MgO2H2(0001)/SrMg2N2(0001) heterostructure by r²SCAN+rVV10 with HSE06 band edges -> valence band offset ΔEv (positive if lower in SrMg2N2) -3.16 eV, conduction band offset ΔEc (positive if lower in SrMg2N2) 0.437 eV
interface between Fe(110) and Y2SiO5(−111) by r²SCAN+rVV10 with HSE06 band edges -> n-type Schottky barrier 2.72 eV
TaGe2(10-11)/AlN(11-20) by r²SCAN+rVV10 (remark: this method failed a lab check: work of separation) -> work of separation (WoS) 1.92 J/m²
Ba3ReN4Br in Pnma by r²SCAN+rVV10 -> shear modulus of elasticity 22 GPa, modulus of elasticity in tension 58 GPa
SrCO3(001)/CuGaS2(101) heterostructure by r²SCAN+rVV10 with HSE06 band edges -> valence band offset ΔEv (positive if lower in CuGaS2) -1.67 eV, conduction band offset ΔEc (positive if lower in CuGaS2) 2.55 eV
NaCl(110)/Bi2Se3O10(110) by r²SCAN+rVV10 -> work of separation (WoS) 0.356 J/m², shortest film–substrate distance 2.22 Å, interfacial dipole -0.126 eV
AlPt electrode on amorphous HfO2 by r²SCAN (remark: a learned potential made the glass) -> vacuum WF of the gate electrode with the dielectric removed 4.38 eV, ideal work of separation with unrelaxed surfaces 2.06 J/m²
Pnma SrHfO3(001) on P-4m2 AlInP2(100) [zincblende (110)] by r²SCAN+rVV10 with HSE06 band edges -> valence band offset ΔEv (positive if lower in AlInP2) -3.14 eV, conduction band offset ΔEc (positive if lower in AlInP2) 0.417 eV
interface between Ir(001) and rutile-type TiO2(101) by r²SCAN+rVV10 (remark: this method failed a lab check: a work of adhesion's change between two substrates) -> interfacial cleavage energy 2.13 J/m², work of adhesion (capped at twice the metal surface energy) 2.13 J/m², contact angle 114 deg
MoSi2N4/WSeS van der Waals heterostructure by r²SCAN+rVV10 with HSE06 band edges -> conduction band offset ΔEc (positive if lower in WSeS) 0.418 eV
interface between Ir(111) and KBr(110) by r²SCAN+rVV10 (remark: this method failed a lab check: a work of adhesion's change between two substrates) -> interfacial cleavage energy 0.580 J/m², work of adhesion (capped at twice the metal surface energy) 0.577 J/m², contact angle 143 deg
rhombohedral LaAlO3(01-12)/Cu2ZnGeS4(001) by r²SCAN+rVV10 -> shortest film–substrate distance 1.88 Å